MS2 run on Nb2S7SeW2 (space group P3m1), uniaxially strained by +3% along [1-100], zero transverse strain (remark: doubtful) finished: density of states within about 0.4 eV of the Fermi level = 0.351 states/eV per atom
PBE+D3(BJ) run on Mo3Se3Te5Zr (space group Pm) finished: density of states within about 0.4 eV of the Fermi level = 0.466 states/eV per atom
DFT-r2SCAN run on N8Nb5Ta3 (space group P3m1), ε_[0001] = +0.5%, uniaxial finished: density of states within about 0.4 eV of the Fermi level = 0.075 states/eV per atom, energy relative to the unstrained cell = 0.600 meV/atom, uniaxial stress, positive in tension = 3.858 GPa
rev-vdW-DF2 run on N2NbV (space group Pmm2) finished: density of states within about 0.4 eV of the Fermi level = 0.173 states/eV per atom
PBE+D3(BJ) run on SbB7N8 (space group Cm), on the lattice of AlB7N8 finished: density of states within about 0.4 eV of the Fermi level = 0.058 states/eV per atom
DFT (LDA) run on C7GeSi8 (space group P3m1) finished: density of states within about 0.4 eV of the Fermi level = 0.119 states/eV per atom
DFT-r2SCAN run on CoNi3Si8 (space group Pmmm), biaxially strained by -0.75% in the (001) plane finished: density of states within about 0.4 eV of the Fermi level = 0.150 states/eV per atom, energy relative to the unstrained cell = 1.660 meV/atom, mean in-plane stress, positive in tension = -2.829 GPa
DFT-r2SCAN run on ClMn2P (space group Cm), biaxially strained by +2.4% in the (001) plane finished: density of states within about 0.4 eV of the Fermi level = 0.395 states/eV per atom, largest spin moment on one atom = 3.653 μB
DFT-r2SCAN run on C6NbTa5 (space group C2/m), ε_[100] = -0.8%, uniaxial finished: density of states within about 0.4 eV of the Fermi level = 0.302 states/eV per atom, energy relative to the unstrained cell = 1.080 meV/atom, uniaxial stress, positive in tension = -3.979 GPa
DFT-PBEsol run on GeSi3Ti4 (space group Pmmm), biaxially strained by -2% in the (010) plane finished: density of states within about 0.4 eV of the Fermi level = 0.631 states/eV per atom, mean in-plane stress, positive in tension = -4.752 GPa
DFT-PBEsol run on O6ReW (space group P4/mbm) finished: density of states within about 0.4 eV of the Fermi level = 0.162 states/eV per atom
DFT (LDA) run on NbO8RuTa2 (space group Cmmm) finished: density of states within about 0.4 eV of the Fermi level = 0.254 states/eV per atom
DFT (LDA) run on N6Nb5Zr (space group P-3m1) finished: density of states within about 0.4 eV of the Fermi level = 0.458 states/eV per atom
DFT-PBE run on Bi4GeSnTe8 (space group C2/m) finished: density of states within about 0.4 eV of the Fermi level = 0.448 states/eV per atom
PW91 run on Ag2Au4NiPt (space group P4/mmm) finished: density of states within about 0.4 eV of the Fermi level = 0.493 states/eV per atom
DFT-r2SCAN run on O8TaTi3 (space group Immm) (remark: doubtful) finished: density of states within about 0.4 eV of the Fermi level = 0.327 states/eV per atom, spin polarisation near the Fermi level = 64.61 %